| formula | symmetry | system | functional | remark | vacuum work function [eV] |
|---|---|---|---|---|---|
| Zr₈Cu (001) | No. 139 | slab thickness = 6.3 Å | DFT (PBEsol) | - | 3.67 |
| Zr₄NiBi₂ (101) | No. 140 | slab thickness = 6.9 Å | r2SCAN+rVV10 | - | 3.52 |
| TiSTe | P2/m | sheet, 1 layer | r2SCAN+D3(BJ) | - | 5.17 |
| ScHfN (11-20) | No. 156 | slab thickness = 4.8 Å | HSE06 hybrid DFT | - | 3.08 |
| β-SbO2 | C2/c | (001) surface, 6.5 Å film | GAM | - | 4.94 |
| Sc2Ni2In | - | (100) film, about 7 Å thick (on the ordered crystal's own axes), with Pd for the outermost Ni | DFT-LDA | - | 3.76 |
| Fe₂Al (110) | No. 141 | slab thickness = 3.8 Å | r2SCAN meta-GGA | - | 4.09 |
| IrCo₄Ni₂ (11-20) | No. 160 | slab thickness = 3.8 Å | r2SCAN meta-GGA | - | 4.34 |
| Nb2PdSi2 | P4/mbm | (100) surface, 9.6 Å film | DFT (PBEsol) | - | 3.91 |
| TiRuSi (010) | No. 62 | slab thickness = 3.9 Å | mTASK | - | 3.72 |
| FePt2Ni | - | (100) film, about 9 Å thick | r2SCAN meta-GGA | - | 4.93 |
| TiS₅ | No. 63 | two-dimensional crystal, 2-layer-thick film | DFT-LDA | - | 5.31 |
| CaIrCoSi₂ (100) | No. 119 | slab thickness = 5.9 Å | DFT (PBEsol) | - | 4.31 |
| RhAu₃Cu₄ (100) | No. 12 | slab thickness = 4.0 Å | r2SCAN meta-GGA | - | 5.05 |
| Bi₅SbS₃Te₆ | - | neutral bismuth on the sulfur site (Bi(S)) (site 2 of 3) in a sheet, 30-site supercell | DFT-LDA | doubtful | 5.36 |
| SrPtAuSn2 | - | (100) film, about 9 Å thick (on the ordered crystal's own axes) | mBEEF | - | 4.13 |
| AgCu₇ | - | (100)-cut slab, t ≈ 7 Å, outermost Ag atoms replaced with Ti | HSE06 hybrid DFT | - | 4.34 |
| PtCu2 | P-3m1 | (11-20) surface, 4.0 Å film | EV93 | - | 4.22 |
| CaAl₄ (100) | No. 139 | slab thickness = 10.7 Å | r2SCAN+D4 | - | 3.89 |
| GeP | - | neutral P-on-Ge antisite in a sheet, 48-atom cell | MS0 | - | 4.13 |
| Pd₅AuAl₆ (001) | No. 10 | slab thickness = 19.5 Å | DFT (PBEsol) | - | 4.80 |
| Hf2Sn2PtSe10 | - | As substituting for Se (site 3 of 10) in a sheet, 5% As | DFT (PBEsol) | doubtful | 5.42 |
| Au₂Ag₁₂In₅ | - | (100)-cut slab, roughly 13 angstroms thick, using the ordered phase's crystallographic axes, outermost indium atoms replaced by aluminum | HSE06 hybrid DFT | - | 4.30 |
| ordered In₀.₇₅Ga₀.₂₅N (11-20) | No. 166 | slab thickness = 8.0 Å | r2SCAN meta-GGA | - | 4.53 |